[PBE0-D3(BJ)//ωB97X-D3(BJ)] gaseous RhH, name: rhodium monohydride (remark: not checked against measurements): first vertical ionization energy = 8.56 eV, IE_ad = 8.54 eV, electron affinity at the fixed neutral geometry = 0.79 eV, EA_adiab = 0.80 eV, VDE of the anion = 0.79 eV
[r2SCAN ΔSCF on r2SCAN+rVV10 geometries] pristine (-111) facet of m-HfO2, Cl atom (bonded to Zr) of intact adsorbed ZrCl4, adsorbed at an areal density of 0.76/nm² (remark: not checked against measurements; partly dissociated, with a bond stretched by over 18%): EB(Cl 2p3/2) − EB(Cl 2p3/2, Cl bonded to Zr in ZrCl4 gas) = -2.21 eV, initial-state contribution to the Cl 2p3/2 core-level shift relative to Cl bonded to Zr in gas-phase ZrCl4 = -1.14 eV, core-hole screening part of the Cl 2p3/2 CLS relative to Cl bonded to Zr in an isolated ZrCl4 molecule = -1.07 eV
[LAK] Au2Bi (Fd-3m), relaxed using the r2SCAN functional: ballistic-limit conductance per cross-sectional area, current crossing the (001) plane = 0.337 ×10¹⁵ S/m², ballistic-limit conductance per cross-sectional area, current crossing the (110) plane = 0.351 ×10¹⁵ S/m², ballistic-limit conductance per cross-sectional area, current crossing the (111) plane = 0.348 ×10¹⁵ S/m²
[HSE06] Mo_Te–V_Te complex with the vacancy across the layer in free-standing monolayer 2H-MoTe2 (remark: may be a broken-symmetry spin state; such sites, shapes and spins missed their lab check): spin magnetic moment per supercell, charge state +1 = 1 μ_B, spin magnetic moment per supercell, charge state -1 = 1 μ_B, spin magnetic moment per supercell, charge state -2 = 0.0 μ_B
[rev-vdW-DF2] reaction RhO(MeCp)* → RhO* + (MeCp)* on Rh(111) (remark: close to its periodic image, so may depend on the cell's size; DFT didn't follow the whole path): Rh–C distance in the transition state, breaking bond = 3.35 Å, magnitude of the TS imaginary frequency with the slab atoms held fixed = 58 1/cm, net atomic Bader charges summed over the adsorbate in the transition state = -0.69 e, E_ZPE(TS) − E_ZPE(IS) = -0.08 eV
[r2SCAN+rVV10] clean Mo(110) surface, reaction MoO2(acac)2 → MoO(acac)2* + O* (MoO2(acac)2 = bis(acetylacetonato)dioxomolybdenum) at a full inhibitor layer of butanethiol (bound by BuSH → C4H9S* + ½ H2; 5.9 per nm²), less one molecule per cell,, cell footprint 1.54 nm² (remark: the inhibitors move aside, over an unknown barrier): q_Bader of the reacting O atom at the transition state = -1.12 e
[scalar-relativistic r2SCAN] an isolated pair of neutral Na and Xe atoms, lowest electronic state found, classical scattering by the repulsive part of the potential, by centre-of-mass energy (remark: not checked against measurements): momentum-transfer cross section at 100 eV = 3.91 Å², momentum-transfer cross section at 300 eV = 2.27 Å², momentum-transfer cross section at 1000 eV = 1.13 Å²
[PBEsol (partly with r2SCAN force constants) + T-matrix] cubic boron nitride, arsenic atom occupying a boron lattice site, charge state +1, 1 unpaired electron (remark: not checked against measurements; the defect's scattering is probably a little low; a weak resonance can come from the cell's size; leaves out scattering by the defect's spin or reorientation; from a small supercell, whose images affect the defect strongly): resonant frequency of phonon–defect scattering = 7.3 THz
[r2SCAN] In-Ga-Zn oxide (amorphous, 1:3:6 metal atomic ratio), Zn atom (bonded to 4 O; 2.74 Å from the defect) at interstitial H (charge -1; as a hydroxyl; nearest metals Zn at 2.4 Å, Zn at 2.4 Å, Zn at 2.6 Å, Zn at 2.7 Å and In at 2.7 Å) (remark: such values missed their lab check; a learned potential made the glass; it may ionize in a larger cell; metals trap two of the electrons, and in HSE06 such forms are almost never as stable as charge +1): nuclear quadrupole coupling constant C_Q of ⁶⁷Zn = 33.9 MHz, asymmetry parameter η of the electric field gradient tensor = 0.62
[harmonic transition-state theory on optB88-vdW//rev-vdW-DF2] scission of chemisorbed CH2NH into adsorbed CH2N and adsorbed H on CsCl-type RuSi(110) with Ru/Si termination (remark: the same calculation in rev-vdW-DF2 missed its lab check on barriers): log10 of the rate constant of the forward reaction in s⁻¹ at 200 °C = 5.3, log10 of the rate constant of the forward reaction in s⁻¹ at 300 °C = 6.7, log10 of the rate constant of the forward reaction in s⁻¹ at 400 °C = 7.7, log10 kb (s⁻¹ per site, unit coverages) at 300 °C = 2.3, common logarithm of the reaction probability per molecule striking the surface from the gas at 300 °C = -1.5
[PBEsol] Mg/Ti co-substituted wurtzite GaN with cation-site fractions of 25% Mg and 25% Ti, unstressed single-domain crystal, disorder represented by a single Ga24Mg12Ti12N48 quasirandom cell (remark: not checked against measurements): piezoelectric tensor component e33 = 1.36 C/m2, piezoelectric tensor component e31 = -0.44 C/m2, piezoelectric tensor component e15 = -0.22 C/m2, clamped-film piezoelectric coefficient e31,f = -1.09 C/m2
[LAK on r2SCAN geometries] amorphous InGaZnO4 (cooled at 3 K/ps), O atom (bonded to 1 In, 1 Ga and 2 Zn; 2.88 Å from the defect) at an O vacancy holding one H (charge +1; as H on metal; the missing O was bonded to 1 Ga and 2 Zn; nearest metals Ga at 1.5 Å, Zn at 2.0 Å, Zn at 2.6 Å, Ga at 2.9 Å and Ga at 2.9 Å) (remark: such values missed their lab check; a learned potential made the glass; includes a lasting rearrangement of the glass): ¹⁷O quadrupolar coupling constant C_Q = -1.54 MHz